| Formula | Symmetry | Theory | Chain–chain binding energy E_bind [meV/Å] | Energy of the isolated chain relative to the most stable bulk phase [meV/Å] |
|---|---|---|---|---|
| Be2PdI6 | C2/m | optB86b-vdW | 149 | 174 |
| SbCl4F | I4/m | optB86b-vdW | 148 | 166 |